{"formula": "otherwise unpassivated Si(001)-(2×1)", "case": "reaction SiHCl2* → SiHCl* + Cl* (decomposition of an adsorbed fragment; the group's Cl moves to a surface Si atom that is three or more bonds from its site, and its Si atom bonds to a surface Si atom that is two bonds from its site) at the two atoms of one dimer (Si-SiHCl2 and Si-H), lateral cell area of 2.36 nm²", "xc": "RPBE//r²SCAN+rVV10", "remark": "r2SCAN+rVV10 missed its lab check on barriers; a state with two lone dangling bonds may have a lower, spin-polarized form", "activation barrier (from the start of the path) [eV]": 0.74, "reverse barrier [eV]": 1.17, "overall barrier (largest rise from any state to a later one) [eV]": 0.88}
{"formula": "OH-terminated amorphous SiO2 (4.1 OH/nm²)", "case": "reaction OH* + EtSH → SEt* + H2O (surface group's replacement), lateral cell area of 1.45 nm²", "xc": "r²SCAN+rVV10", "remark": "not checked against measurements; one patch of a glass that a learned potential made", "activation barrier (from the adsorbed state) [eV]": 1.83, "transition-state energy (relative to the separated reactants) [eV]": 1.07, "reverse barrier (from the adsorbed products) [eV]": 0.82}